DFT results

Calculations on Mn2CoGe (P4/mmm) with rVV10 yield a formation energy of -0.06 eV/atom. Calculations on Ni2Au2Sn3 (Amm2) with hybrid DFT (HSE06) yield a formation energy of 0.03 eV/atom. Calculations on ZrPb (Cmcm) with DFT (r2SCAN) yield a formation energy of -0.22 eV/atom. Calculations on CeLi2Au3 (P4/mmm) with SevenNet-l3i5 (machine-learned potential) yield a formation energy of -0.60 eV/atom. With DFT (LDA), we obtain for AgInTeS (I2_12_12_1) (remark: doubtful: it includes the strain energy of another functional's geometry) a formation energy of -0.29 eV/atom. Calculations on Ga2Al4P3As3 (P3m1) with hybrid DFT (HSE06) (remark: doubtful: it includes the strain energy of another functional's geometry) yield a formation energy of -0.60 eV/atom. Calculations on BaHOBr (P6_3mc) with DFT (r2SCAN) yield a formation energy of -2.26 eV/atom. With PET-OMat-S (machine-learned potential), we obtain for FeRu2 (I4/mmm) a formation energy of 0.16 eV/atom. With hybrid DFT (HSE06), we obtain for Co4Pd3Ni2 (C2/m) (remark: doubtful: it includes the strain energy of another functional's geometry) a formation energy of -0.15 eV/atom. Calculations on C26H16S2 (P2_1/c) with DFT (LDA) (remark: doubtful: it includes the strain energy of another functional's geometry) yield a formation energy of 0.02 eV/atom. With PET-OMat-S (machine-learned potential), we obtain for Y3GaSe2 (C2/m) a formation energy of -1.43 eV/atom. Calculations on Hf2Sn2S7Se (P3m1) with PET-OMAD-S+D3(BJ) (machine-learned potential) yield a formation energy of -1.12 eV/atom. Calculations on Nb4MoGe3 (I4/mcm) with DFT (LDA) (remark: doubtful: it includes the strain energy of another functional's geometry) yield a formation energy of -0.49 eV/atom. Calculations on Au3Cu2 (R-3m) with r2SCAN+SOC yield a formation energy of 0.04 eV/atom. Calculations on TaTiW2 (Fm-3m) with SCAN (remark: doubtful: it includes the strain energy of another functional's geometry) yield a formation energy of 0.00 eV/atom. Calculations on La2GaAl2Pb (P-6m2) with PET-MAD-S 1.6 (machine-learned potential) yield a formation energy of -0.60 eV/atom. With DFT-PBEsol, we obtain for V4GaPb (P4/mmm) a formation energy of -0.01 eV/atom. With DFT (LDA), we obtain for ScB3N4 (Cm) (remark: doubtful: it includes the strain energy of another functional's geometry) a formation energy of -1.43 eV/atom. Calculations on Co2NiCuAl4 (Amm2) with DFT (LDA) (remark: doubtful: it includes the strain energy of another functional's geometry) yield a formation energy of -0.57 eV/atom. With r2SCAN-L, we obtain for CoReAs2 (P6_3/mmc) a formation energy of 0.03 eV/atom. Calculations on SnPTe3 (P21/m) with hybrid DFT (HSE06) (remark: doubtful: it includes the strain energy of another functional's geometry) yield a formation energy of 0.03 eV/atom. With DFT (r2SCAN), we obtain for YPtAlGe (Cmcm) a formation energy of -1.09 eV/atom. With hybrid DFT (HSE06), we obtain for TaFeCo4 (F-43m) (remark: doubtful: it includes the strain energy of another functional's geometry) a formation energy of -0.04 eV/atom. Calculations on Hf2Zr4CoSn2 (Amm2) with WC (remark: doubtful: it includes the strain energy of another functional's geometry) yield a formation energy of -0.43 eV/atom.